First-principles data

loss of one H atom from adsorbed HCN to the Ir(211) surface, leaving CN* and H*; harmonic transition-state theory on r2SCAN+rVV10//rev-vdW-DF2 (remark: the same calculation in rev-vdW-DF2 missed its lab check on barriers); lg(k_fwd/s⁻¹) at 200 °C 8.9; lg(k_fwd/s⁻¹) at 300 °C 9.5; lg(k_fwd/s⁻¹) at 400 °C 9.9; log10 of the reverse rate coefficient in s⁻¹ per surface site at 300 °C, for unit coverages of the reacting species 4.5; log10 of the probability of reaction per surface impingement from the gas at 300 °C 0.0
indium zinc oxide (amorphous, 2 In per 1 Zn), H atom (neighbours In at 1.82 Å (which has 5 O), In at 2.28 Å (4 O); nearest O at 2.51 and 2.68 Å) at an O vacancy holding two H (charge 0; as two H on metals; the missing O was bonded to 4 In; nearest metals In at 2.1 Å, In at 2.2 Å, In at 2.7 Å, In at 3.0 Å and In at 3.5 Å); LAK on r2SCAN geometries (remark: such values missed their lab check, which had only other elements; a learned potential made the glass; the structure isn't a minimum in HSE06); NQCC C_Q for ²H 0.051 MHz; asymmetry parameter η of the electric field gradient tensor 0.09
zirconium disilicide [Cmcm], (0 2 1)-oriented surface, outer planes as cut: Zr/Zr/Si/Si at depths of 0.0/0.3/0.9/1.3 Å, axes: 3.7 × 14.8 × 3.7 Å; RPBE//rev-vdW-DF2 (remark: not checked against measurements); surface energy σ (at mid-range chemical potentials) 2.27 J/m^2
gallium nitride, nearest-neighbor N_{i}–P_{N} pair, charge +1, atom: N with 1 P at 1.74 Å and 3 Ga at 1.97 to 2.05 Å, 1.7 Å from the defect; HSE06 ΔSCF on r2SCAN geometries (remark: such values missed their lab check); N 1s core-level shift (CLS) referenced to the ideal bulk crystal 0.97 eV
SiF2CH3* dissociation into SiFCH3* and F* on the Si-terminated C49-TiSi2(021) surface (a < c < b); harmonic transition-state theory on rev-vdW-DF2 (remark: this method missed its lab check on barriers); lg(k_fwd/s⁻¹) at 200 °C 4.6; lg(k_fwd/s⁻¹) at 300 °C 6.0; lg(k_fwd/s⁻¹) at 400 °C 6.9; log10 of the reverse rate coefficient in s⁻¹ per surface site at 300 °C, for unit coverages of the reacting species 7.3
adsorbate-free Mo(110), C atom (in CH3; bonded to 3 H, and to 3 Mo of the surface) of reacted SiMe3(NMe2) (split into C4H12NSi (on Mo) and CH3 (on Mo)), coverage 0.89 per nm²; r2SCAN ΔSCF on r2SCAN+rVV10 geometries (remark: not checked against measurements; other products may be lower); C 1s binding energy plus the adsorbate-free surface's work function, minus the 1s binding energy of C bonded to 3 H and one Si in gas-phase Me3SiNMe2 -0.82 eV; initial-state component of the C 1s chemical shift with respect to C with one Si and 3 H neighbours in N,N-dimethyltrimethylsilylamine vapour, after addition of the pre-adsorption surface work function 2.41 eV; final-state component of the C 1s CLS vs C bonded to 3 H and Si in Me3SiNMe2(g), with the adsorbate-free surface work function Φ added -3.23 eV
amorphous InGaZnO4 of low density (5.24 g/cm³), Ga atom (bonded to 4 O; 3.98 Å from the defect) at interstitial H (charge -1; as H on metal; nearest metals In at 1.8 Å, Zn at 2.0 Å, Zn at 2.4 Å, Zn at 2.5 Å and In at 3.2 Å); LAK on r2SCAN geometries (remark: such values missed their lab check; a learned potential made the glass; usually not the lowest form at this charge); ⁷¹Ga NMR quadrupolar coupling parameter C_Q -21.7 MHz
CCC* on γ-TiAl(110) with Al termination; RPBE//rev-vdW-DF2 (remark: the same calculation in rev-vdW-DF2 missed its lab check); reaction energy of formation from gaseous CH4 and gaseous H2 4.69 eV